am-InGaZnO4, Zn atom (bonded to 3 O and 1 H; to 4 O without the defect; 1.75 Å from the defect) at interstitial H (charge -1; as H on metal; nearest metals Ga at 1.6 Å, Zn at 1.7 Å, In at 2.9 Å, Zn at 3.0 Å and Zn at 3.5 Å) by HSE06 on r2SCAN geometries (remark: such values missed their lab check; a learned potential made the glass; usually not the lowest form at this charge; includes a lasting rearrangement of the glass) → C_Q(⁶⁷Zn) -25.4 MHz